crystal	symmetry	system	method	remark	result
gas-phase reaction SiF3(NiPr2) → SiF3(NHiPr) + propene	-	-	transition-state theory on ωB97M(2)//PBE0-D3(BJ)	not checked against measurements	log10[k∞(200 °C)/s⁻¹] -19.1; log10[k∞(300 °C)/s⁻¹] -13.4; log10[k∞(400 °C)/s⁻¹] -9.4
Mg on B's site in free-standing monolayer h-BN	-	-	rev-vdW-DF2	such values missed their lab check	(+1/0) CTL above the VBM -0.38 eV; ε(+1/0) vs. vacuum -6.35 eV; (0/−1) CTL above the VBM 1.44 eV; ε(0/-1) vs. vacuum -4.53 eV
RuSi	Pm-3m, #221	unsupported nanowire of diameter 0.48 nm with its axis along [110], made, modeled as a periodic Ru3Si3 cell of 6 atoms	r²SCAN	-	smearing-broadened DOS(EF) for an in-gap Fermi level 0.242 states/(eV atom)
low-density a-InGaZnO4 (ρ = 5.24 g/cm³)	-	O atom (bonded to 2 Ga and 1 Zn; 2.88 Å from the defect) at interstitial H (charge +1; as a hydroxyl; nearest metals Ga at 2.5 Å, Ga at 2.6 Å, Zn at 2.6 Å, In at 2.7 Å and Ga at 2.9 Å)	r²SCAN	such values missed their lab check; a learned potential made the glass	electric quadrupole coupling constant C_Q of the O-17 nucleus 5.90 MHz; asymmetry parameter η of the electric field gradient tensor 0.30
Si	-	Mo interstitial defect, total spin moment of 1 μB in the +1 charge state and 0 μB in the 0 charge state	DD-r²SCAN + one-dimensional multiphonon theory with HSE06 coupling	from an extrapolated curve; other routes probably dominate; such values missed their lab check badly, and real capture can be far faster	hole capture cross-section σp at 300 K via direct multiphonon emission, defect charge q = 0 before capture 2.3e-16 cm²
the reaction CH2C* → CHC* + H* on Mo(321)	-	-	rev-vdW-DF2	this method missed its lab check	forward barrier Ea,fwd, referenced to the adsorbed reactant 0.44 eV
aqueous-phase [TiOCl3(H2O)2]−	-	singlet octahedral complex	B3LYP-D4/C-PCM with 12 explicit outer waters	-	average Ti–Cl bond length 2.416 Å; average Ti=O bond length 1.647 Å; average Ti–Ow bond distance 2.355 Å; number of hydrogen bonds accepted from the solute by outer-shell water molecules 4; no. of H-bonds accepted from outer H₂O 9
gas-phase dissociative ionization e⁻ + GeH2(OMe) → GeH(OMe)⁺ + H + 2 e⁻	-	-	ωB97M-V//ωB97X-D3(BJ)	not checked against measurements	thermochemical onset at 0 K 10.47 eV
Al	Fm-3m	cleavage through a sheet of Pb on Al sites in the (111) plane, 3.63 Pb per nm² or 1 per 4 primitive cells of the plane, neutral cell, cut between atomic planes 2.30 Å apart	RPBE on rescaled r²SCAN geometries	not checked against measurements	change in unrelaxed cleavage energy per Pb atom with respect to the pristine crystal -0.89 eV; peak cohesive stress in unrelaxed cleavage, approximated by the stress at r2SCAN's peak-stress opening 7.07 GPa; estimated change in peak cohesive stress (σ_max − σ_max,pure)/σ_max,pure at the r2SCAN peak-traction opening -34.6 %
Ge	-	Si on a lattice site next to B on a lattice site, at the measured lattice, charge -1, atom: Ge with 1 Si at 2.44 Å and 3 Ge at 2.45 to 2.47 Å, 2.4 Å from the defect	r²SCAN ΔSCF	such values missed their lab check; one k-point can split like atoms by about 0.3 eV	change in germanium 2p binding energy from its perfect-crystal value -0.24 eV; Ge 2p initial-state CLS vs. defect-free bulk -0.25 eV; core-hole screening component of the germanium 2p XPS chemical shift vs. the defect-free crystal 0.01 eV
ZnO	-	vacancy on the Zn sublattice, total spin moment of 3 μB in the +1 charge state and 2 μB in the 0 charge state	DD-r²SCAN	the carrier changes its orbital on the way; from an extrapolated curve; such barriers missed their lab check, and real ones can be far lower	classical hole trapping barrier from configuration-coordinate potential energy curves, defect charge 0 before capture 0.00 eV
dissociation step Al(CH3CH(CH2)CH3)3F(ad) → Al(CH3CH(CH2)CH3)3(ad) + F(ad) on the Al/Rh-terminated RhAl(110) slab	-	-	rev-vdW-DF2	this method puts whole depositions too far uphill	ΔE of reaction with adsorbates at infinite separation 0.59 eV
an isolated pair of neutral H and In atoms	-	lowest electronic state found, relative to the separate atoms	scalar-relativistic Hartree-Fock	not checked against measurements	pair interaction energy at an interatomic distance of 0.25 Å 648.3 eV; pair interaction energy at an interatomic distance of 0.3 Å 441.0 eV; pair interaction energy at an interatomic distance of 0.35 Å 306.3 eV; pair interaction energy at an interatomic distance of 0.4 Å 216.4 eV; pair interaction energy at an interatomic distance of 0.45 Å 155.7 eV; pair interaction energy at an interatomic distance of 0.5 Å 114.3 eV
H_i (intralayer) in free-standing monolayer 2H-MoTe2	-	-	HSE	not checked against measurements	E_f(q = 0), H2 gas reference 0.65 eV
180° domain wall on the (10-10) plane in wurtzite Al0.083Ga0.917N	-	IDB* zigzag wall, one random alloy configuration, 216-site supercell	r²SCAN on r²SCAN+rVV10 geometries	not checked against measurements	domain wall formation energy per unit area 327 mJ/m²; average activation energy per unit wall area for moving a flat domain wall by one step 571 mJ/m²
SiO2 (amorphous, Si-CH3 coverage 4.1 nm⁻²)	-	C atom (in a molecule with no bond to the surface; bonded to H, C and N; 1.4 Å below the adsorbate-free surface's top heavy atom) of intact adsorbed imidazole, coverage = 0.69/nm2	PBEsol ΔSCF on r²SCAN+rVV10 geometries	not checked against measurements; one small patch, and a learned potential made the glass	core-level C 1s binding-energy shift (relative to C bonded to H, C and N in gaseous imidazole, 1.37 and 1.37 Å from its heavy neighbours) -1.48 eV
amorphous In-Ga-Zn-O (In:Ga:Zn = 2:1:2)	-	O atom (bonded to 1 In, 1 Ga and 2 Zn at 1.93 to 2.13 Å), quenched structure 2, no defects	r²SCAN	such values missed their lab check; a learned potential made the glass	electric quadrupole coupling constant C_Q of the O-17 nucleus 0.95 MHz; asymmetry parameter η of the electric field gradient tensor 0.66
adsorbate-free Ru(0001)	-	Ru atom (in C10H9Ru; bonded to 10 C) of the adsorbed product of the step RuCp2 → C10H9Ru* + H* (RuCp2 dissociates at a C-H bond of a ring), coverage = 0.99/nm2	r²SCAN ΔSCF on r²SCAN+rVV10 geometries	its lab check passed, but had no case like this; the product may have lower forms; less sure for a transition metal in a compound	Ru 3d5/2 core-level binding energy (CLBE, Fermi-level reference, aligned to one measured peak) 280.23 eV; Ru 3d5/2 CLS relative to the substrate component 0.23 eV; initial-state contribution to the Ru 3d5/2 core-level shift relative to the substrate peak -0.88 eV; Ru 3d5/2 XPS shift due to final-state effects, measured from the substrate's own peak 1.11 eV
gas-phase reaction BMe2(StBu) → BMe2(SH) + Me2C=CH2	-	-	r²SCAN-D4//PBE0-D3(BJ)	not checked against measurements	ΔrH(298 K) 68.6 kJ/mol
substitutional Mg on the Al site at the 180° domain wall lying in the (10-10) plane of wurtzite AlN	-	zigzag IDB* held planar during migration, +2% biaxial strain normal to the polar axis, one defect in charge state -1 per 93 Å² of boundary	r²SCAN on r²SCAN+rVV10 geometries	not checked against measurements; uncorrected for its images' field, which can attract the wall	activation energy for the domain wall to step through the defect (easier direction) 2.422 eV; Ea for the wall step through the defect, harder direction 2.628 eV; ΔE_barrier for the DW to pass the defect, overall, easier direction 2.663 eV; highest overall energy barrier for domain-wall motion past the defect in the harder direction 2.689 eV
elementary step cyclo[CCCH2CHCHCHCHCH]* → cyclo[CCCHCHCHCHCHCH]* + H* over Si-terminated IrSi(011) (lattice parameters b < a < c)	-	-	rev-vdW-DF2	this method missed its lab check; the barrier may be far too high, as the path may not begin at the reactant's lowest pose	forward barrier Ea,fwd, referenced to the adsorbed reactant 1.49 eV
pristine TiN(100)	-	inhibitor layer of thiophene (bound by thiophene → C4H3S* + ½ H2), surface cell area 1.78 nm²	optB88-vdW//r²SCAN+rVV10	r2SCAN+rVV10 missed its lab check on layers' densities and losses; its electronic state is in doubt; this layer may not form	reaction energy per additional molecule on increasing the coverage from 3.4 to 3.9 nm⁻² -0.40 eV; reaction energy per additional molecule on increasing the coverage from 3.9 to 4.5 nm⁻² 0.15 eV
oxygen vacancy in amorphous In–Zn–O (In:Zn = 2:1)	-	model 5 (168 atoms/cell), Fermi level at EC, reservoir ½O2	r²SCAN	a learned potential made the glass; not checked against measurements	formation energy at the most stable site in charge state 0 2.57 eV
zinc-blende AlAs	F-43m	Bi on Al's site	HSE	-	nearest-neighbour Bi–As distance, charge state +2 2.68 Å; Bi off-site displacement, q = +2 0.11 Å; nearest-neighbour Bi–As distance, charge state +1 2.71 Å; Bi off-site displacement, q = +1 0.03 Å; nearest-neighbour Bi–As distance, charge state 0 2.73 Å; Bi off-site displacement, q = 0 0.18 Å